| Compound | Case | Functional | Remark | Shortest adsorbate-to-substrate Cl–Pt bond distance [Å] | max. Cl-Si bond length (adsorbate) [Å] | Intra-adsorbate Si–H bond length [Å] |
|---|---|---|---|---|---|---|
| SiHCl3 adsorbed on Si-terminated PtSi(011) (axes b < a < c) carrying 17.7 preadsorbed Pt per nm² | in-plane cell area 1.58 nm² | rev-vdW-DF2 | an adsorbed state may be short-lived; it may split as it lands | 2.77 | 2.08 | 1.51 |